DFT results

At the rev-vdW-DF2 level, Al(CH3CH(CH2)CH3)3 adsorbed on Al-terminated RuAl(100) precovered with 22.3 Ru per nm² (cell cross-section 1.61 nm^2) (remark: this method missed its lab check on clean surfaces; a bond is so stretched that an adsorbate may be little more than its pieces; an adsorbed state may be short-lived; it may split as it lands; the search may have missed a lower arrangement of the layer) shows an adsorption energy (negative if bound) of -4.16 eV and a change in adsorption energy from the clean surface (positive if weaker) of -2.47 eV. According to HSE06 on r²SCAN geometries, an O atom (bonded to 3 Ga; 2.79 Å from the defect) at an O vacancy (charge +2; the missing O was bonded to 3 Ga; nearest metals Ga at 1.8 Å, Ga at 2.5 Å, Ga at 2.5 Å, Ga at 2.5 Å and Ga at 3.1 Å) in amorphous Ga2O3 (remark: such values missed their lab check; a learned potential made the glass; includes a lasting rearrangement of the glass) has a quadrupole coupling C_Q of ¹⁷O of 5.66 MHz.